DFT results

## SeAt (P-1)
hybrid DFT (HSE06) results
calculated energy band gap: 1.31 eV

## AuNaI2 (R-3m)
r2SCAN shifted to the HSE06 gap with spin–orbit coupling results
photon energy at which the direct absorption coefficient reaches 1 μm⁻¹: 3.94 eV
calculated absorption onset energy minus bandgap: 0.83 eV
photon energy at which the direct absorption coefficient reaches 10 μm⁻¹: 4.56 eV
589 nm absorption coefficient due to k-conserving transitions: 0.00 per μm
ideal solar cell efficiency η (thickness L = 0.5 μm, direct absorption): 0.4 %

## Tl2ZnSnS4 (I-42m)
r2SCAN+rVV10 results
V_zz(Sn): -5.32 ×10²¹ V/m²
electric field gradient asymmetry η at the tin nucleus: 0.00
V_zz(S): 11.4 ×10²¹ V/m²
electric field gradient asymmetry η at the sulfur nucleus: 0.37
S quadrupolar coupling constant C_Q (absolute value): 19.0 MHz
maximum sulfur nuclear quadrupole resonance (NQR) frequency: 9.74 MHz

## AsTeSe3 (P2_1/m)
r2SCAN+rVV10 results
L* value: 78
CIELAB a*: 1
CIE b*: 0.00
chroma C*: 1

## Ag6Ca8Sr (R-3)
DFT (r2SCAN) results
resistivity–mean free path product along the worst axis: 21.7 ×10⁻¹⁶ Ω m²

## Cs2SrPa2O7 (I4/mmm)
DFT (r2SCAN) results
bulk modulus K: 67 GPa

## Al5Ir (I4/mcm)
DFT (r2SCAN) results
density of electronic states at ε_F: 0.26 per eV per atom

## InCu10Ca (Pmmm)
DFT (r2SCAN) results
Ca 3d projected DOS at the Fermi level (states/eV per Ca atom): 0.29
Cu 3d projected DOS at the Fermi level (states/eV per Cu atom): 0.11
In 5s projected DOS at the Fermi level (states/eV per In atom): 0.12
In 5p projected DOS at the Fermi level (states/eV per In atom): 0.79

## PtCuGa (P3m1)
DFT (r2SCAN) results
Fermi-level DOS including spin-orbit effects: 0.26 per eV per atom

## Co2P2O7·2H2O (P21/c)
r2SCAN+U results
energy above the ground-state hull: 0.0 meV per atom
density: 3.35 g cm⁻³

## SnAgLiCl4 (Imma)
r2SCAN+rVV10 shifted to the HSE06 gap results
RI at 589 nm (along a): 2.04
b-axis refractive index at 589 nm: 2.05
refractive index n in the crystallographic c direction at λ = 589 nm: 2.05

## Ca3Ru2Ga9 (Immm)
DFT (r2SCAN) results
resistivity–mean free path product along the worst axis: 28.2 ×10⁻¹⁶ Ω m²

## Cs2N2S (C2/c)
r2SCAN+rVV10 shifted to the HSE06 gap results
calculated absorption onset energy minus bandgap: 0.24 eV
photon energy at which the direct absorption coefficient reaches 10 μm⁻¹: 2.45 eV
589 nm absorption coefficient due to k-conserving transitions: 0.00 per μm
ideal solar cell efficiency η (thickness L = 0.5 μm, direct absorption): 12.4 %

## In3BiK4O8 (R-3m)
r2SCAN shifted to the HSE06 gap results
n_⊥c (λ = 589 nm): 2.09
refractive index n in the crystallographic c direction at λ = 589 nm: 1.97

## Cr2BiCaO8 (F222)
r2SCAN+U results
ΔH_f: -2.03 eV/atom

## Cs2PBr5 (I4mm)
r2SCAN+rVV10 shifted to the HSE06 gap results
photon energy at which the direct absorption coefficient reaches 1 μm⁻¹: 3.36 eV
calculated absorption onset energy minus bandgap: 0.27 eV
photon energy at which the direct absorption coefficient reaches 10 μm⁻¹: 3.40 eV
589 nm absorption coefficient due to k-conserving transitions: 0.00 per μm
ideal solar cell efficiency η (thickness L = 0.5 μm, direct absorption): 1.8 %

## Al2SnTe (I-42d)
r2SCAN+rVV10 results
pressure coefficient of the band gap dE_g/dP: -18.3 meV/GPa
calculated dE_g/d ln V: 0.88 eV
calculated volume deformation potential of the minimum direct band gap: 1.08 eV
bulk modulus of elasticity: 48.4 GPa

## Pt4Rh5Ni (P4/mmm)
DFT (r2SCAN) results
ΔH_f: -0.01 eV/atom

## Zr2HfNp3N6 (C2/m)
DFT (r2SCAN) results
modulus of the Np atomic spin moment with SO coupling: 2.73 μ_B

## DySmS2I2 (Pmm2)
r2SCAN+rVV10 results
remark: 4f levels left out
energy above the ground-state hull: 22 meV per atom
density: 5.02 g cm⁻³
E_form (SOC): -2.050 eV/atom

## K5BaI6 (C2/m)
r2SCAN+rVV10 results
shortest Ba–I distance: 3.50 Å
shortest K–I distance: 3.50 Å

## Pd7Bi (Fm-3m)
DFT (r2SCAN) results
number of electrons in occupied 4d states per Pd atom: 9.3
band center ε_4d − E_F of occupied Pd states: -2.43 eV
number of electrons in occupied 6s states per Bi atom: 1.7
band center ε_6s − E_F of occupied Bi states: -11.42 eV
number of electrons in occupied 6p states per Bi atom: 2.8
band center ε_6p − E_F of occupied Bi states: -4.82 eV

## PtPd3Ti4 (Pmmm)
DFT (r2SCAN) results
ω_p: 4.94 eV
square root of the mean-square Fermi velocity: 3.64 ×10⁵ m/s
interconnect figure of merit ρλ: 7.89 ×10⁻¹⁶ Ω m²
plasma frequency along the direction where it is lowest: 4.47 eV
maximum Drude plasma frequency: 5.35 eV
resistivity–mean free path product along the best axis: 6.60 ×10⁻¹⁶ Ω m²

## C40H28MnN2O6 (P-1)
r2SCAN+rVV10 results
calculated minimum direct band gap: 0.73 eV